Computed values

At the r2SCAN meta-GGA level, a (1 1 0)-oriented TiNb surface (space group P4/nmm, tetragonal) (t_film = 9.2 Å) shows a work function φ of 4.58 eV.
At the r2SCAN meta-GGA level, a neutral missing aluminum atom (8-fold site) in Rh4CuAl3 (space group R-3m, rhombohedral) (cell size N_atoms = 32) shows a density of states within about 0.4 eV of the Fermi energy of 0.455 states/eV per atom.
At the r2SCAN meta-GGA level, a neutral missing arsenic atom in ZnAs2 (space group I4122, tetragonal) (cell size N_atoms = 24) shows a computed maximum gap around the Fermi energy of 0.827 eV and a computed ε(lowest unoccupied) − ε(highest occupied) of 0.000 eV. Experiment gives undoped ZnAs2 (P21/c) a band gap of 0.9 eV (298 K).
According to HSE06 hybrid DFT, molybdenum replacing tantalum in TaNi3 (space group P63/mmc, hexagonal) (sublattice concentration 1/6) has a density of states within about 0.4 eV of the Fermi energy of 0.307 states/eV per atom.